DFT results

Nb2CN (space group P4/mmm, #123), -1% (001) biaxial strain; PBEsol; density of states within about 0.2 eV of the Fermi level 0.419 states/eV per atom; mean Fermi velocity 7.950 10⁵ m/s; energy relative to the unstrained cell 5.496 meV/atom; mean in-plane stress, positive in tension -8.071 GPa
NaFeO2 (space group C2/m, #12), -2% (001) biaxial strain; AM05; largest spin moment on one atom 3.467 μB; energy relative to the unstrained cell 7.435 meV/atom; mean in-plane stress, positive in tension -5.407 GPa [experiment: unstrained NaFeO2 (β, Pna21): ordered moment 4.2 μB (for Fe, 290 K)]
WMoS2Se2, sheet; PBE (remark: doubtful); ionization potential 5.31 eV
rock-salt LiCl, -2% (001) biaxial strain; PBE; hole mass (harmonic mean over directions) 1.133 m_e; energy relative to the unstrained cell 2.847 meV/atom; mean in-plane stress, positive in tension -1.390 GPa
AlSb (space group F-43m), +3% biaxial strain in the (111) plane, other dimensions held; r²SCAN+SOC; hole mass (harmonic mean over directions) 0.160 m_e; energy relative to the unstrained cell 21.27 meV/atom; mean in-plane stress, positive in tension 3.622 GPa [experiment: unstrained AlSb (zincblende, F-43m): hole mass 0.4 m_e (300 K)]
2H-WSSe, applied [1-100]–[11-20] shear of +1.5%; PBE+D3(BJ); lowest optical phonon at the zone centre (negative if imaginary) 28.28 cm⁻¹; mean electronic relative permittivity 12.45; long-wavelength refractive index (mean over directions) 3.529
HfTi2V2N5 (space group R-3m, #166), [0001] axis strained uniaxially by +0.8%; PBEsol; volume 9.4 Å³/atom
Ru2PtNiAl4 (space group R-3m, #166); LDA; volume 12.7 Å³/atom
CaRh2 (space group Fd-3m, #227), under 2.5 GPa pressure; WC; volume 17.1 Å³/atom
TaNbRu2 (space group I4/mmm), at 10 GPa; PBE; change in volume -3.697 %
Sb4S2TeSeI4 (space group Pm, #6), applied [010]–[100] shear of +2.4%; PBE+D3(BJ); electron effective mass 0.31 m_e
WS2 (space group P63/mmc, #194), +1.6% (0001) biaxial strain; PBE+D3(BJ); energy relative to the unstrained cell 8.003 meV/atom; mean in-plane stress, positive in tension 4.591 GPa